Computed values

We ran HSE06+D3 on rhombohedral InSe in R3m and found that its magnetic moment is 0.00 μB per atom. When orthorhombic K2HfZr3N6 in Amm2 is calculated with DFT (r2SCAN), the magnetic moment is 0.00 μB per atom. When Nb4Fe5Ni2Si in C2/m is calculated with DFT (r2SCAN), the magnetic moment is 0.00 μB per atom. When tetragonal Ba2Si2Te in I-42d is calculated with DFT (r2SCAN), the magnetic moment is 0.00 μB per atom. When Th5Ag2Bi in I4/mcm is calculated with DFT (r2SCAN), the magnetic moment is 0.00 μB per atom. We ran DFT (r2SCAN) on CoSbTe in P21/c and found that its magnetic moment is 0.00 μB per atom. We ran DFT (r2SCAN) on tetragonal Mg5PtIn in P4/mmm and found that its magnetic moment is 0.00 μB per atom. When orthorhombic CsTiTaO5 in Pnma is calculated with DFT (r2SCAN), the magnetic moment is 0.00 μB per atom. When trigonal MgPdBr6 in P-31c is calculated with DFT (r2SCAN), the magnetic moment is 0.00 μB per atom. When KNaNb2Te4 in P-3m1 is calculated with r²SCAN+rVV10, the magnetic moment is 0.00 μB per atom. When hexagonal Sc4TaC4Br in P6_3/mmc is calculated with DFT (r2SCAN), the magnetic moment is 0.00 μB per atom. We ran DFT (r2SCAN) on cubic AgCu6O8 in Fm-3m (remark: the magnetic order is undecided) and found that its magnetic moment is 0.01 μB per atom. When Zn8SbO9F3 in Imm2 is calculated with hybrid DFT (HSE06), the magnetic moment is 0.00 μB per atom. We ran DFT (r2SCAN) on tetragonal SmThGe2 in I4_1/amd (remark: 4f moments left out) and found that its magnetic moment is 0.00 μB per atom. When orthorhombic LaGdUO6 in Imm2 is calculated with DFT (r2SCAN) (remark: the magnetic order is undecided), the magnetic moment is 0.00 μB per atom. When cubic TiW3 in Fm-3m is calculated with DFT (r2SCAN), the magnetic moment is 0.00 μB per atom.